Calculations on SrMg<sub>2</sub>Bi<sub>2</sub>(0001) on Cs<sub>2</sub>ZrCl<sub>6</sub>(111) with r²SCAN+rVV10 with HSE06 band edges yield a valence band offset (SrMg<sub>2</sub>Bi<sub>2</sub> relative to Cs<sub>2</sub>ZrCl<sub>6</sub>) of 4.96 eV and a conduction band offset (SrMg<sub>2</sub>Bi<sub>2</sub> relative to Cs<sub>2</sub>ZrCl<sub>6</sub>) of 0.601 eV. Calculations on MoO<sub>3</sub>(100) on Ge(110) with r²SCAN+rVV10 with HSE06 band edges yield a valence band offset (MoO<sub>3</sub> relative to Ge) of -3.27 eV and a conduction band offset (MoO<sub>3</sub> relative to Ge) of -0.738 eV. Calculations on BaZrN<sub>2</sub>(001) on CaCl<sub>2</sub>(010) with r²SCAN+rVV10 with HSE06 band edges yield a valence band offset (BaZrN<sub>2</sub> relative to CaCl<sub>2</sub>) of 5.49 eV and a conduction band offset (BaZrN<sub>2</sub> relative to CaCl<sub>2</sub>) of 0.426 eV. With r²SCAN+rVV10 with HSE06 band edges, we obtain for SiGe(110) on CuGaSe<sub>2</sub>(110) a valence band offset (SiGe relative to CuGaSe<sub>2</sub>) of 0.712 eV and a conduction band offset (SiGe relative to CuGaSe<sub>2</sub>) of 0.356 eV.